DFT results

| compound | space group | case | theory | remark | result |
|---|---|---|---|---|---|
| LaRuNiGa2 | P4/nmm | neutral vacant gallium site (Vac_Ga) (4-fold site), supercell size: 30 atoms | r2SCAN | - | density of states within about 0.4 eV of the Fermi level 0.630 states/eV per atom |
| SrIn8 | I4/mmm | (100) surface, 14.7 Å film | r2SCAN | - | mean distance to the nearest neighbour 3.080 Å; distance between the film's outermost nuclei 13.26 Å; shortest distance between two atoms 2.957 Å |
| CrRh2Te4 | C2/m | - | PBEsol | - | lattice constant a 12.78 Å; lattice constant b 4.015 Å; lattice constant c 6.971 Å; density 8.402 g/cm³; mean distance to the nearest neighbour 2.656 Å; β of the conventional cell 121.9 ° |
| GdCuCd | P-62m | (10-10) slab, 19.2 Å slab | HSE03 | - | work function 3.15 eV |
| MgCdS2 | Pna21 | - | HSE06 | - | volume 24.0 Å³ per atom |
| Ga3AlSb4 | Pm | aluminum-site indium (In_Al), 1 in every 4 substituted | r2SCAN+rVV10 | - | substitution energy 0.16 eV |
| Mg6La2Si3 | P31m | neutral vacant silicon site (Vac_Si), supercell size: 66 atoms | PBEsol | - | density of states within about 0.4 eV of the Fermi level 0.289 states/eV per atom |
| ZrNbSb | Pnma | (1 0 0) slab, 11.0 Å slab | PBEsol | - | density of states within about 0.2 eV of the Fermi level 0.733 states/eV per atom |
| RbBe4As3 | P4/mmm | neutral vacant arsenic site (Vac_As) (4-fold site), 32-atom cell, μ_i = μ_i(pure element) | PBEsol | - | defect formation energy 3.39 eV |
| CaRu2C2 | I4/mmm | (1 0 0) slab, 3.8 Å slab | r2SCAN | - | surface energy 1.44 J/m² |
| Ca3Mn2O7 | Cmc21 | oxygen-site fluorine (F_O) (site 3 of 4), 1 in every 28 substituted | r2SCAN+rVV10 | not the ground state; doubtful: it includes the strain energy of another functional's geometry | substitution energy -1.26 eV |
| SnSi7Ge8 | C2 | - | LDA | - | calculated widest gap near the Fermi level 0.359 eV; calculated gap between filled and empty levels 0.359 eV |
| In2GaAl3P6 | C2 | indium-site silicon (Si_In) (site 1 of 2), 1 in every 6 substituted | r2SCAN | - | lattice constant a 5.589 Å; lattice constant b 16.75 Å; lattice constant c 5.564 Å; mean distance from the doped site to its 4 nearest neighbours 2.308 Å; change in volume per atom -1.813 % |
| Pd12Ag3Ga | P4/mmm | silver-site platinum (Pt_Ag) (site 1 of 2), 1 in every 6 substituted | r2SCAN | - | lattice constant a 3.959 Å; lattice constant c 15.55 Å; mean distance from the doped site to its 12 nearest neighbours 2.779 Å; change in volume per atom -0.396 % |
| WPt5 | R32 | (10-10) slab, 4.2 Å slab | HSE06 | - | calculated band gap 0.00 eV |
| RbScIn2Cl6 | R3 | neutral chlorine self-interstitial (Cl_i), supercell size: 30 atoms | r2SCAN | doubtful | net spin moment of the cell 0.112 μB; largest spin moment on one atom 0.044 μB |
| SrBe2P2 | I4/mmm | neutral phosphorus-on-beryllium antisite defect (P_Be), 25-atom cell, μ_i = μ_i(pure element) | HSE06 | doubtful: it includes the strain energy of another functional's geometry | defect formation energy 4.11 eV |
| Au8Ag2InSn | C2/m | - | r2SCAN | - | energy of formation -0.07 eV per atom |
| MgMnBi2S4Cl2 | C2/m | - | N12-SX | not the ground state | calculated band gap 2.25 eV |
| Cs2CuAuI6 | I4/mmm | - | vdW-DF2 | doubtful: it includes the strain energy of another functional's geometry | energy of formation -1.00 eV per atom |
| Cu2HgSiS4 | Pmn21 | copper-site tellurium (Te_Cu), 1 in every 8 substituted | HSE06 | doubtful: it includes the strain energy of another functional's geometry | substitution energy 3.29 eV |
| Mg2InVO6 | R3 | neutral vacant vanadium site (Va_V), supercell size: 40 atoms | HSE06 | - | calculated widest gap near the Fermi level 1.155 eV; calculated gap between filled and empty levels 1.152 eV; net spin moment of the cell 5 μB; largest spin moment on one atom 0.705 μB |
| Ca3Mg2In3 | Immm | (0 1 0) slab, 12.3 Å slab | LDA | doubtful: it includes the strain energy of another functional's geometry | surface energy 0.85 J/m² |
| Y3Au3Ag3In2Ga | Imm2 | - | HSE06 | - | volume 20.6 Å³ per atom |